DFT results

GdCr2Si2 in I4/mmm, (100) surface, 7.6 Å film by r2SCAN (remark: doubtful) => surface energy σ 1.8 J/m²
hexagonal LaRhP (11-20) surface in P6<sub>3</sub>/mmc, 8.2 Å film by r2SCAN => surface energy σ 1.4 J/m²
tetragonal ordered Cd<sub>0.5</sub>Zn<sub>0.5</sub>Te in I-42d by PET-OMat-S (machine-learned potential) => average volume per atom 33 Å3/atom
tetragonal MoCu (110) surface in P4/mmm, 9.0 Å film by PET-OMAD-S (machine-learned potential) => surface energy σ 2.5 J/m²
hexagonal Au<sub>2</sub>SnBi (11-20) surface in P-6m2, 4.5 Å film by r2SCAN+SOC => electron work function 4.2 eV
tetragonal HfRuNiSi<sub>2</sub> in I-4m2, neutral Ni on the Hf site, 25-atom cell, from the pure elements by BLYP (remark: doubtful: it includes the strain energy of another functional's geometry) => E<sub>form</sub> 2.0 eV
tetragonal ScTa<sub>2</sub>Al<sub>4</sub> in I4/mmm by r2SCAN => density of states N(E) averaged over approximately E<sub>F</sub> ± 0.4 eV 0.422 states/eV per atom
rock-salt zirconium carbide in Fm-3m, Cd substituting for Zr, 1 in 16 by HSE06 (remark: doubtful: it includes the strain energy of another functional's geometry) => energy of substitution 7.3 eV